DFT results

With PBE0-D3(BJ), we obtain for the gas-phase reaction W(OMe)5 → W(OMe)4 + OMe a reactant W-O distance to the leaving group of 1.936 Å, a Wiberg-Mayer bond order to the leaving group (total) of 0.80, an inverse compliance constant of the breaking bond of 331 N/m, a Bader charge of the leaving ligand in the reactant of -0.59 e and a vertical electronic dissociation energy (unrelaxed fragments) of 469 kJ mol⁻¹.
Calculations on the antipolar Pbca phase of HfO2 with Sc and Ta substituted on 6.25% and 6.25% of the cation sites, respectively (relaxed lattice parameters and positions (zero stress), one Hf28Sc2Ta2O64 SQS, no configurational averaging) with DFT-LDA (remark: not checked against measurements) yield a shortest lattice parameter of the pseudocubic cell of 4.936 Å, an intermediate pseudocubic lattice constant of 4.992 Å and a largest pseudocubic lattice parameter of 5.166 Å.
Calculations on Sb5/Ru(0001) (adsorbed without reacting with the surface) with GGA-PBEsol (remark: the same calculation in r2SCAN+rVV10 missed its lab check) yield an energy of the heaped or upright form less the flat-lying form of 2.96 eV.
Calculations on Cu on Ti's site in anatase TiO2 [I41/amd] with G0W0 from r²SCAN + r²SCAN relaxation energies (remark: not converged with the cell's size; less sure for a partly filled d or f shell; the host's gap is unsure; a doubtful quasiparticle; not checked against measurements) yield an ε(−3/−2) − E_v of 3.67 eV.
With PBE0-D3(BJ)//ωB97X-D3(BJ), we obtain for dissociative ionization of gas-phase SiHCl2I by electron impact to give SiHCl2⁺ + I + 2e⁻ (remark: not checked against measurements) a thermodynamic threshold energy at 0 K of 11.00 eV.
Calculations on the surface reaction CHC(C)O_ads → CCO_ads + CH_ads over Rh(211) with rev-vdW-DF2 yield a C–C separation in the transition state of the bond undergoing scission of 1.88 Å, an imaginary frequency of the transition state (magnitude, rigid slab) of 406 cm⁻¹, a transition-state net Bader charge of the adsorbate of -0.72 e and a ZPE correction to the forward barrier of -0.10 eV.
With ωB97X-D3(BJ), we obtain for gaseous WOCl3⁺ (singlet, cation of: trichlorooxotungsten) a zero-point energy of 0.219 eV, a lowest harmonic vibrational frequency of 128 cm⁻¹ and a harmonic wavenumber of the highest-frequency mode of 1139 cm⁻¹.
With RPBE, we obtain for substitutional Ca on the Si sublattice paired with a single Si vacancy in orthorhombic calcium monosilicide (CaSi) [#63] (remark: the same calculation in r2SCAN missed its lab check on diffusion in compounds; uses lower magnetic states in which it wasn't relaxed) an effective defect formation energy in the stoichiometric compound at 300 °C of 3.38 eV.
With HSE, we obtain for a substitutional Ag dopant in diamond (carbon) (remark: less sure for a partly filled d or f shell; the host's gap may be too narrow) an ε(−2/−1) − E_v of 4.41 eV and an E_c − ε(−2/−1) of 0.89 eV.
Calculations on wurtzite GaN with Ca on 12.5% of the cation sites and Ti on 12.5% of the cation sites (stress-free, one quasi-random Ga36Ca6Ti6N48 cell, single domain) with r²SCAN (remark: the same calculation in r2SCAN+rVV10 missed its lab check) yield a piezoelectric charge constant d33 of 5.8 pm/V, a piezoelectric charge constant d31 of -2.3 pm/V, a piezoelectric charge constant d15 of -3.2 pm/V and a thin-film piezoelectric coefficient d33,f along c, substrate-clamped of 3.95 pm/V.
With HSE06 ΔSCF on r²SCAN+rVV10 geometries, we obtain for a C atom (in a molecule with no bond to the surface; bonded to 3 F and C; one of 2 alike) of intact adsorbed hexafluoroacetylacetone (enol) on a-SiO2 with CH3 bonded to surface Si at 4.1 groups/nm² (surface coverage 0.69 nm⁻²) (remark: its lab check passed, but had no case like this; one small patch, and a learned potential made the glass; at best metastable, as a reacted form is lower) an E_B(C 1s) (adsorbate-free surface E_vac = 0, calibrated to one experimental line) of 297.88 eV.
With ωB97M-V//ωB97X-D3(BJ), we obtain for the insertion reaction SiHCl3 + SiF2 → SiHF2SiCl3 in the gas phase a heat of reaction ΔH at 298 K of -98.6 kJ mol⁻¹, a Gibbs free energy of reaction at 100 °C and 1 bar of -39.7 kJ mol⁻¹, a Gibbs free energy of reaction at 200 °C and 1 bar of -23.1 kJ mol⁻¹, a Gibbs free energy of reaction at 300 °C and 1 bar of -6.5 kJ mol⁻¹ and a Gibbs free energy of reaction at 400 °C and 1 bar of 10.1 kJ mol⁻¹.
Calculations on HfO2 (polar orthorhombic, No. 29) doped with Al and V on 3.12% and 3.12% of the cation sites respectively (stress-free, one Hf30AlVO64 SQS, monodomain, 1 = long axis, 3 = polarization direction with fluorite as the nonpolar reference) with r²SCAN+rVV10 (remark: not checked against measurements) yield an elastic constant C44 of 86 GPa, an elastic constant C55 of 82 GPa and an elastic constant C66 of 121 GPa.
Calculations on the reaction Al(CH3CH(CH2)CH3)2Cl* → Al(CH3CH(CH2)CH3)Cl* + CH3CH(CH2)CH3* on Al/Ir-terminated IrAl(110) with harmonic transition-state theory on RPBE//rev-vdW-DF2 yield a lg(k_rev/s⁻¹) at 300 °C, site-normalised, unit coverages of 1.9 and a log10 of the reaction probability per incident gas molecule at 300 °C of -8.2.
With r²SCAN+rVV10 on rev-vdW-DF2 geometries, we obtain for an ordered monolayer of the alkene C20H40 (Si-H* + R-CH=CH2 → Si-CH2CH2R*, R = octadecyl) on Si(111) with a full monolayer of atomic H in atop positions (packing density 3.91 molecules/nm², 2 per supercell) (remark: not checked against measurements) a ΔE_rxn per molecule (vs uncoated surface + gas, negative if favourable) of -2.99 eV.
With HSE06 on r²SCAN geometries, we obtain for a Ga atom (neighbours O at 1.83, 1.84, 1.85 and 1.87 Å; nearest metal Ga at 3.06 Å; 4.98 Å from the defect) at an O vacancy holding one H (charge 0; as H on metal; the missing O was bonded to 2 Ga and 1 Zn; nearest metals Zn at 1.8 Å, Ga at 1.9 Å, Ga at 2.1 Å, Zn at 3.4 Å and Ga at 3.5 Å) in amorphous Ga-Zn oxide (Ga:Zn = 1:1) (remark: a learned potential made the glass; this form is never the stable one in HSE06) a s contribution to the local spin moment in the PAW sphere of 0.003 electrons, an α minus β p-electron population in the atom's PAW sphere of 0.003 electrons and an on-site d spin population (PAW sphere) of 0.001 electrons.
With PBE0-D3(BJ), we obtain for the gas-phase reaction AlMe2Cl(PMe3) → AlMe2Cl + PMe3 (remark: this method missed its lab check) a bond-breaking enthalpy at 298 K of 115.0 kJ mol⁻¹ and a reaction entropy ΔS_r (298 K, 1 bar) of 163 J/(mol K).
Calculations on the gas-phase dissociation BH(NMe2)2 → BH(NMe2) + NMe2 with r²SCAN-D4//ωB97X-D3(BJ) (remark: not checked against measurements) yield a bond cleavage energy at 0 K of 4.42 eV.
With ωB97X-D3(BJ), we obtain for gaseous TiCl4(SMe2) (name: tetrachloro(dimethyl sulfide)titanium) a largest ∠Cl–Ti–S of 176 deg.
With scalar-relativistic r²SCAN, we obtain for an isolated system of one neutral iodine atom and one neutral barium atom (classical trajectories on the repulsive branch of the lowest potential curve found, Ba impinging on stationary I, laboratory impact energy) (remark: not checked against measurements) a nuclear stopping cross section per target atom at a projectile energy of 208 eV of 705 eV Å², a nuclear stopping cross section per target atom at a projectile energy of 625 eV of 1270 eV Å², a nuclear stopping cross section per target atom at a projectile energy of 2082 eV of 2280 eV Å² and a nuclear stopping cross section per target atom at a projectile energy of 6246 eV of 3590 eV Å².
Calculations on SiH4 adsorbed on the clean α-MoO3(010) surface (coverage 0.77 per nm², reacted: split into SiH2 (on O) and H2 (unbound), 2 Si-H bonds opened and 1 H-H bond formed) with r²SCAN+rVV10 (remark: not checked against measurements; electrons probably enter the slab's conduction band, so it's sensitive to the cell and method; other products may be lower) yield an E_ads for reactive adsorption from the gas phase (negative if exothermic) of -2.08 eV.
Calculations on a single Ta adatom on bare θ-TaN(0001), ending in Ta (unreacted with the surface) with RPBE (remark: the same calculation in r2SCAN+rVV10 missed its lab check) yield an adsorption energy relative to the isolated gas-phase atom (positive = exothermic) of 6.18 eV.
Calculations on interstitial Ru in zinc-blende CdS [F-43m] with HSE (remark: a lower state may be missing; this method missed its lab check on levels) yield a 300 K emission peak width (FWHM) for capture of a CBM electron by the +2 charge state of 0.36 eV.
Calculations on a regular C-C bond near the SiO2/4H-SiC interface (polar faces, model 4) (1.1 Å into the 4H-SiC from interface 1, the Si face, (0001), of 4H-SiC against SiO2, total charge +1, reaction: among the atoms of C-H-C, a step that breaks C-H and forms C-C and O-H) with HSE (remark: one path at one site in one model; a more direct path may be much lower; the products have a lower arrangement; not checked against measurements) yield a reverse barrier of 1.42 eV.
Calculations on H interstitial in amorphous In-Ga-Zn-O (In:Ga:Zn = 5:1:3) (E_F at the CBM, referenced to ½H2) with HISS (remark: a learned potential made the glass; not checked against measurements) yield a standard deviation among samples of the formation energy at the energetically most favorable site, charge +1 of 0.13 eV and an inter-sample SD of ΔE_f at the energetically preferred site in the -1 charge state (only the hydride included in the -1 state) of 0.33 eV.
With CCSD(T)//ωB97X-D3(BJ), we obtain for the gas-phase dissociative ionization e⁻ + Cp → C5H4⁺ (SMILES [C]1C=CC=C1) + H + 2 e⁻ (parent molecule: cyclopentadienyl radical) (remark: not checked against measurements) a thermodynamic threshold energy at 0 K of 13.45 eV.
Calculations on splitting of Ti(NH)Cl3* into TiCl3* + NH* on the mixed nitrogen/titanium-terminated TiN(100) surface with rev-vdW-DF2 yield a length of the breaking Ti-N bond in the transition state of 3.22 Å, an imaginary frequency of the transition state (magnitude, rigid slab) of 23 cm⁻¹, a transition-state net Bader charge of the adsorbate of -1.28 e and a ZPE correction to the forward barrier of -0.02 eV.
With LDA on r²SCAN+rVV10 geometries, we obtain for a slab model of the tetragonal HfO2 (101) surface (P42/nmc, free-standing, 6 cation layers) (indexed using lattice constants 3.6 × 3.6 × 5.2 Å, uncoated, 1 V_O and 2 Hf-site Al per lateral cell of 45 Å², dopants confined to the outermost cation plane) (remark: not checked against measurements; the doped film is only metastable) a solution energy relative to corundum and monoclinic HfO2 of 0.648 eV per Al and a doping-induced change in the vacuum level difference (dopant-side surface minus opposite surface) of 0.10 eV.
Calculations on aqueous Si-O scission with HF2⁻ as the etching species (Si(OH)3-OSi(OH)3 cluster for SiO2) (3 additional explicit water molecules, 1 M etchant, associative mechanism) with LC-ωPBE-D3(BJ)/SMD//B3LYP-D4 (remark: this method missed its lab check) yield a Gibbs energy of activation at 25 °C taken as the largest increase from the reactants or any preceding minimum of 48.9 kJ mol⁻¹ and a log10 of the reaction rate per bond in 1/s from the Eyring equation at 25 °C with 1 M etchant of 4.2.
With PBEsol ΔSCF on r²SCAN+rVV10 geometries, we obtain for an O atom (bonded to H and C, and to Al of the surface) of intact adsorbed EtOH on amorphous Al2O3 with 7.2 OH per nm² (coverage 0.90 per nm²) (remark: not checked against measurements; one small patch, and a learned potential made the glass; the surface is metastable, as it has a lower form) a core-level O 1s binding-energy shift (relative to O bonded to H and C in gaseous EtOH) of 0.83 eV.
Calculations on O interstitial defect in a low-density amorphous InGaZnO4 network (5.53 g cm⁻³) (charge 0, as a peroxide ion, with O bonded to Ga at 1.91 Å, Zn at 2.02 Å, and O bonded to Zn at 1.90 Å, In at 2.20 Å) with r²SCAN (remark: a learned potential made the glass) yield a r(O–O) of 1.474 Å, an ω_max of the defect (harmonic, host fixed) of 902 cm⁻¹ and a mean Bader charge on those oxygen atoms of -0.70 e.
Calculations on an O atom (bonded to 1 In, 1 Ga and 1 Zn; 3.23 Å from the defect) at an O vacancy holding one H (charge +1; as H on metal; the missing O was bonded to 2 Ga and 1 Zn; nearest metals Zn at 1.9 Å, Ga at 1.9 Å, Ga at 1.9 Å, Ga at 3.2 Å and Ga at 3.4 Å) in a-In–Ga–Zn–O with cation ratio In:Ga:Zn = 1:1:4 with r²SCAN (remark: such values missed their lab check; a learned potential made the glass) yield a ¹⁷O quadrupole coupling C_Q (eQV_zz/h) of 5.39 MHz and a η_Q of 0.10.